DFT results

## PtNiS₄ (P2/m, monoclinic)
LDA results
N(E) within ~0.2 eV of EF: 0.345 states/eV per atom

## KTlCl2 (R3m)
PBEsol results
remark: doubtful
hole conductivity effective mass (directional harmonic mean): 2.119 mₑ

## CaYAuGe (F-43m), (110) surface, 5.0 Å film
TASK results
electron affinity (EA): 1.91 eV

## ZrMoS2Te2 (P3m1), neutral S vacancy (next to 3 Zr), 24-atom cell
r2SCAN results
N(E) within ~0.4 eV of EF: 0.342 states/eV per atom

## RbSrCl₃(001) surface (Pnma, orthorhombic), 15.2 Å film
HSE06 results
theoretical band gap: 6.00 eV

## NaCoF₃(100) surface (Pnma, orthorhombic), 11.2 Å film
r2SCAN results
remark: not the ground state
maximum spin magnetic moment on a single atom: 2.697 Bohr magnetons

## Rb₂MgMnF₆ (P4/mmm, tetragonal), Ca_Mg, 1 in 4
r2SCAN results
remark: not the ground state
lattice parameter a: 5.928 Å
c lattice constant: 4.195 Å
average bond length at the dopant site (6 nearest neighbors): 2.211 Å
change in average atomic volume: 3.483 %

## Ti₂CuAl (P3m1, trigonal), neutral v_Ti (site 4 of 4), 32-atom cell, from the pure elements
HSE06 results
remark: doubtful: it includes the strain energy of another functional's geometry
E_form: 1.26 eV

## tribarium silicate (I4/mcm, tetragonal), Mn_Si, 1 in 4
LDA+U results
net spin magnetisation per cell: 3 Bohr magnetons
maximum spin magnetic moment on a single atom: 2.622 Bohr magnetons

## CaRuRhC₂(100) surface (I4̄m2, tetragonal), 3.7 Å film
HSE06 results
N(E) within ~0.2 eV of EF: 0.249 states/eV per atom

## KLaTa2O6 (Fm-3m), Sr substituting for K, 1 in 4
r2SCAN+rVV10+SOC results
N(E) within ~0.4 eV of EF: 0.289 states/eV per atom

## TiV₂Cr(110) surface (P4/mmm, tetragonal), 4.1 Å film
LDA results
N(E) within ~0.2 eV of EF: 1.559 states/eV per atom

## CaMnF₆ (R3̄, rhombohedral), Cu_Ca, 1 in 4
r2SCAN+rVV10 results
net spin magnetisation per cell: 13 Bohr magnetons
maximum spin magnetic moment on a single atom: 2.561 Bohr magnetons

## YAlCO(112̄0) surface (R3̄m, rhombohedral), 5.2 Å film
LDA results
theoretical minimum direct band gap: 0.350 eV

## BaY2O2 (I4/mmm), (101) surface, 7.7 Å film
r2SCAN results
work function φ: 2.50 eV

## dicobalt boride (I4/mcm, tetragonal), N_B, 1 in 8
SevenNet-l3i5 (machine-learned potential) results
ΔE_sub: 1.40 eV

## chalcopyrite silver aluminum telluride, Ta_Al, 1 in 8
r2SCAN results
ΔE_sub: 2.41 eV

## In₄Ga₂AlAs₇ (Cm, monoclinic), neutral v_As (site 1 of 7), 42-atom cell, from the pure elements
HSE06 results
remark: doubtful: it includes the strain energy of another functional's geometry
E_form: 2.94 eV

## ordered ZrS₁.₇₅Se₀.₂₅ (Cm, monoclinic)
r2SCAN+D3(BJ) results
remark: doubtful
electron effective mass: 0.65 mₑ

## LaAs2 (P21/c), (001) surface, 15.2 Å film
PBEsol results
VBM depth below vacuum: 3.51 eV

## ordered W₀.₅Mo₀.₅Ge, (112̄0)-oriented film, about 10 Å thick
PBEsol results
theoretical band gap: 0.00 eV

## ZrNbCN (P3m1, trigonal), O_N, 25% O
LDA results
N(E) within ~0.4 eV of EF: 0.317 states/eV per atom

## Co6Cu (C2/m)
PBEsol results
theoretical band gap: 0.00 eV

## ZrRuRhGa (F4̄3m, cubic), W_Zr, 1 in 8
HSE06 results
ΔE_sub: 3.19 eV

## As4Te3 (C2/m)
r2SCAN+D3(BJ) results
N(E) within ~0.4 eV of EF: 0.169 states/eV per atom

## NbWGe₂Si₂ (C2/m, monoclinic)
r2SCAN results
N(E) within ~0.2 eV of EF: 0.244 states/eV per atom

## ordered Hf₂.₅Ti₁.₅Mo₃ (Pm, monoclinic)
PBEsol results
mean atomic volume: 17.2 Å^3/atom

## La2CoGe2 (C2/m), neutral La vacancy (11-fold site), 30-atom cell
BEEF-vdW results
N(E) within ~0.4 eV of EF: 0.861 states/eV per atom

## ScTi₅Co₆ (C2/m, monoclinic), Zr_Ti (site 2 of 3), 1 in 10
r2SCAN results
lattice parameter a: 7.436 Å
unit-cell parameter b: 12.87 Å
c lattice constant: 4.290 Å
average bond length at the dopant site (8 nearest neighbors): 2.666 Å
change in average atomic volume: 2.032 %

## CsRbHCl(112̄0) surface (R3m, rhombohedral), 9.1 Å film
SevenNet-l3i5 (machine-learned potential) results
γ_surf: 0.19 J/m²

## La6SiP2S3 (C2/m), neutral S vacancy (site 2 of 2), 36-atom cell, from the pure elements
PET-OMAD-S (machine-learned potential) results
E_form: 4.02 eV

## CdHg₂ZnTe₄ (P1, triclinic), neutral Cd_Hg (site 1 of 2), 32-atom cell, from the pure elements
PBEsol results
E_form: -0.47 eV